First-principles data

inverse spinel diiron nickel tetraoxide in Imma, orthorhombic was studied in r2SCAN+U, where its lowest antisite pair formation energy equals 0.07 eV. GaAl4Sb5 in Imm2 was studied in r²SCAN, where its lowest antisite pair formation energy equals 0.00 eV. ordered AuCd0.5Zn0.5 in P4/mmm, tetragonal was studied in r²SCAN, where its lowest antisite pair formation energy equals 0.42 eV. Within r²SCAN, Hf5Al2C3 in R-3m is found to have a lowest antisite pair formation energy of 3.62 eV. KLaO2 in R-3m was studied in r²SCAN, where its lowest antisite pair formation energy equals 1.49 eV. normal spinel magnesium orthostannate in Fd-3m, cubic was studied in r²SCAN, where its lowest antisite pair formation energy equals 1.59 eV. the strontium magnesium arsenide Sr2Mg2As3 in C2/m, monoclinic (elements: metals) was studied in r²SCAN (remark: another defect is cheaper), where its lowest antisite pair formation energy equals 2.33 eV. Within HSE06, MgZn3Te4 in I-42m is found to have a lowest antisite pair formation energy of -0.02 eV. Within r²SCAN, CuMg2BS4 in I-4, tetragonal (elements: metals) is found to have a lowest antisite pair formation energy of 0.35 eV. Mn8Si2B3 in Pmmn was studied in r²SCAN, where its lowest antisite pair formation energy equals 1.54 eV. Within r²SCAN, tulameenite (FePt2Cu) is found to have a lowest antisite pair formation energy of 0.32 eV. Within r2SCAN+rVV10, Ho5SbTe5 in C2/m, monoclinic is found to have a lowest antisite pair formation energy of 0.48 eV. Within r²SCAN, the neodymium copper antimonide NdCuSb2 in P4/nmm, tetragonal (remark: another defect is cheaper) is found to have a lowest antisite pair formation energy of 3.39 eV. Within r²SCAN, the calcium gallium arsenide Ca3GaAs3 in Pnma, orthorhombic is found to have a lowest antisite pair formation energy of 1.94 eV. As2Te2Se in R-3m, rhombohedral was studied in HSE06+D3, where its lowest antisite pair formation energy equals 0.64 eV. Within r²SCAN, MnFe3Al4 intermetallic in P4/mmm, tetragonal is found to have a lowest antisite pair formation energy of -0.28 eV. BaMn2Ge2 in I4/mmm was studied in r²SCAN, where its lowest antisite pair formation energy equals 2.49 eV. Within r²SCAN, MnNi4Ga3 in R-3m is found to have a lowest antisite pair formation energy of 0.04 eV. Within r²SCAN, the zirconium molybdenum nitride ZrMoN in P4/nmm, tetragonal is found to have a lowest antisite pair formation energy of 3.33 eV. Within HSE06, stannite Cu2CdGeSe4 in I-42m is found to have a lowest antisite pair formation energy of 0.33 eV. the zirconium iron silicide Zr3FeSi3 in C2/m, monoclinic was studied in r²SCAN, where its lowest antisite pair formation energy equals 1.80 eV. Within r2SCAN+rVV10, CdSnSbP in Cc, monoclinic is found to have a lowest antisite pair formation energy of 0.76 eV. ilmenite-type MnGeO3 in R-3 was studied in r2SCAN+U, where its lowest antisite pair formation energy equals 3.22 eV. CaSc2Te4 in R-3m (elements: metals) was studied in r²SCAN, where its lowest antisite pair formation energy equals 1.00 eV. the thulium vanadium oxide TmV3O9 in C2/c, monoclinic was studied in r²SCAN, where its lowest antisite pair formation energy equals 3.37 eV. the lanthanum vanadium antimonide LaVSb3 in Pbcm, orthorhombic was studied in r2SCAN+rVV10 (remark: another defect is cheaper), where its lowest antisite pair formation energy equals 3.36 eV. Ag2InBSe4 in I-4 was studied in r2SCAN+rVV10, where its lowest antisite pair formation energy equals 0.67 eV. the zirconium germanide Zr5Ge4 in Pnma, orthorhombic was studied in r²SCAN, where its lowest antisite pair formation energy equals 4.25 eV. the thorium manganese phosphide Th2Mn12P7 in P-6, hexagonal (elements: metals) was studied in r²SCAN (remark: another defect is cheaper), where its lowest antisite pair formation energy equals 3.07 eV. the lanthanum nickel copper silicide LaNiCuSi2 in I-4m2, tetragonal was studied in r²SCAN, where its lowest antisite pair formation energy equals -0.17 eV. Within r²SCAN, FeCo7 intermetallic in Fm-3m, cubic is found to have a lowest antisite pair formation energy of 0.05 eV. the cadmium ruthenium telluride CdRuTe4 in P2/m, monoclinic (elements: metals) was studied in r²SCAN, where its lowest antisite pair formation energy equals 0.76 eV.